First-principles data

optB88-vdW//rev-vdW-DF2 predicts that Al(CH₃)Cl₂* dissociation into AlCl₂* and CH₃* on the Al/Rh-terminated RhAl(110) surface (remark: the same calculation in rev-vdW-DF2 missed its lab check) has an activation barrier from the adsorbed reactant of 0.30 eV and an energy of the transition state relative to the gas-phase reactant of -1.50 eV.
hybrid DFT (HSE06) gives Al on C's site in C (Fd-3m) (in its lowest form at each charge) a lowest principal value of the elastic dipole (positive if it expands the crystal) (charge +1, Fermi level at the valence band top) of 26.5 eV, a middle principal value of the elastic dipole (positive if it expands the crystal) (charge +1, Fermi level at the valence band top) of 26.5 eV and a highest principal value of the elastic dipole (positive if it expands the crystal) (charge +1, Fermi level at the valence band top) of 35.5 eV.
LAK ΔSCF on r²SCAN geometries gives an O atom (neighbours Ga at 1.80 Å (which has 4 O), Ga at 1.83 Å (4 O), Ga at 2.01 Å (5 O); 2.87 Å from the defect) at an O vacancy holding two H (charge 0; as two H on metals; the missing O was bonded to 2 Ga and 1 Zn; nearest metals Ga at 1.9 Å, Ga at 2.0 Å, Zn at 2.2 Å, Ga at 3.1 Å and Ga at 3.2 Å) in amorphous multicomponent oxide with In, Ga and Zn cations in a mole ratio of 1:3:2 (remark: not checked against measurements; a learned potential made the glass) a core-level O 1s binding-energy shift (relative to its element's mean in the defect-free film) of -0.29 eV.
transition-state theory on r²SCAN+rVV10 predicts that the reaction [C2H3O2]* + Ru(tmm)(CO)3 → [C2H3O2]Ru(tmm)(CO)2* + CO (Ru(tmm)(CO)3 = tricarbonyl(trimethylenemethane)ruthenium) at a full inhibitor layer of acetic acid (bound by AcOH + OH* → C2H3O2* + H2O; 4.5 per nm²) on monoclinic ZrO₂(-111), hydroxylated (4.5 bridging OH per nm²) (surface cell area 1.33 nm², p = 10 Pa) (remark: not checked against measurements; with estimated vibrations) has a Arrhenius activation energy of the reaction from the adsorbed state (250 °C) of 2.16 eV, a log10 of the prefactor of the reaction from the adsorbed state in s⁻¹ (250 °C) of 13.1, a log10 of the rate constant of the reaction from the adsorbed state in s⁻¹ (250 °C) of -7.7, a log10 of the reverse rate constant in s⁻¹ (250 °C) of 9.1, a Arrhenius activation energy of desorption of the gaseous product (250 °C) of 0.38 eV and a log10 of the prefactor of desorption of the gaseous product in s⁻¹ (250 °C) of 14.2.
RPBE//rev-vdW-DF2 predicts that the reaction Nb(CH3)2Cl2* → Nb(CH3)Cl2* + CH3* on Si-terminated NbSi2(10-12) (remark: this method puts whole depositions too far uphill; the surface itself rearranges) has a reaction energy (each species adsorbed separately) of -1.37 eV.
rev-vdW-DF2 gives the surface reaction SiH₂I₂(a) → SiHI₂(a) + H(a) on the Si termination of HfSi(210) (unit cell axes b < c < a) (remark: not checked against measurements; an adsorbate has partly split) a reaction energy (each species adsorbed separately) of -0.44 eV.
HSE06 on r²SCAN geometries gives an In atom (bonded to 5 O; 2.62 Å from the defect) at an O vacancy holding two H (charge 0; as two H on metals; the missing O was bonded to 2 Ga and 1 Zn; nearest metals Ga at 1.9 Å, Zn at 2.1 Å, Ga at 2.2 Å, In at 3.4 Å and Ga at 3.7 Å) in low-density non-crystalline InGaZnO₄ (mass density 5.24 g/cm³) (remark: such values missed their lab check, which had only other elements; a learned potential made the glass) a quadrupole coupling C_Q of ¹¹⁵In of -215 MHz.
ωB97M-V//ωB97X-D3(BJ) predicts that gaseous AlH (name: aluminium monohydride) has a vertical ionization energy of 8.20 eV and an adiabatic ionization energy of 8.20 eV.